compound, space group, case, method, remark, result
weberite-type Na2NiCrF7(010) surface, -, "outermost layer a half-occupied layer of NaNiF, subsurface 2 F", r²SCAN+U, -, outer atoms move out from slab middle (Ni) -0.50 Å; outer atoms move out from slab middle (Na) -0.35 Å; outer atoms move out from slab middle (F) 0.50 Å
cadmium zinc tin arsenide (CdZnSn2As4), "I-4, tetragonal", "(001) surface, outermost layer a half-occupied layer of As, subsurface CdSn, from the bulk band edges", r²SCAN+rVV10, -, electron affinity 4.91 eV
Ba-Al-Sn compound Ba3Al2Sn2, "Immm, orthorhombic", "(011) surface, outermost layer a half-occupied layer of Ba, subsurface Ba and Sn", DFT-r2SCAN, -, surface energy 0.75 J/m²
hafnium zirconium oxide (HfZrO4), "Pc, monoclinic", "La_Zr–Ti_Hf complex, modeled as an ordered alloy", DFT-HSE06, the host may rearrange around La_Zr–Ti_Hf(+1), transition level above valence band (+1/0) 0.61 eV; transition level below conduction band (+1/0) 4.98 eV
potassium niobium selenide (K3NbSe4), "Pnma, orthorhombic", "Ba_K defect, 8d site (0.06, 0.55, 0.29)", r²SCAN+rVV10 with HSE06 band edges, further charges may be stable, transition level above valence band (+1/0) 1.98 eV; transition level below conduction band (+1/0) 0.67 eV
monoclinic GaTe, C2/m, "As on Te's site, site 4i at 0.34 0 0.32, in the growth that favours it most", r²SCAN+rVV10 with HSE06 band edges, -, formation energy with Fermi level in mid gap 0.29 eV
Bi6HfO8(PO4)2, C2, "Hf on Bi's site, site 4c at 0.17 0.5 0.68", r²SCAN with HSE06 band edges, further charges may be stable, unpaired electrons (charge +1) 0.00; unpaired electrons (charge 0) 1
SrTi(PO4)2(311) surface, "C2/c, monoclinic", "outermost layer a half-occupied layer of O, subsurface a half-occupied layer of O and O", DFT-r2SCAN, -, outer atoms move out from slab middle (O) -0.17 Å
bulk Janus 3R-MoSeS, -, "Re_Mo defect, at the chemical potential limit most favorable to the defect", r²SCAN+rVV10 with HSE06 band edges, -, formation energy with Fermi level at valence band top (charge +1) 0.02 eV; formation energy with Fermi level at valence band top (charge 0) 1.20 eV
rock-salt MgO, -, "interstitial hydrogen diffusion, 1- charge state", DFT-HSE06, -, migration barrier (in all three dimensions) 0.87 eV
V-Al compound V7Al45, "C2/m, monoclinic", "(100) surface, outermost layer 2 Al, subsurface Al and, on the other side, outermost layer 2 Al, subsurface 2 Al and 2 Al", DFT-r2SCAN, -, mean surface energy 1.43 J/m²; mean tensile surface stress averaged over directions 2.0 N/m
lisiguangite (BiCuPtS3), -, "Pt_Bi defect, at the chemical potential limit most favorable to the defect", r²SCAN with HSE06 band edges, further charges may be stable, formation energy with Fermi level at valence band top (charge -1) 1.84 eV